HfSnGeSiO₈ [#5] by LDA (remark: doubtful: it includes the strain energy of another functional's geometry) -> alloy formation enthalpy from the C2 parent compounds Sn₂GeSiO₈ and Hf₂GeSiO₈ 19.75 meV atom⁻¹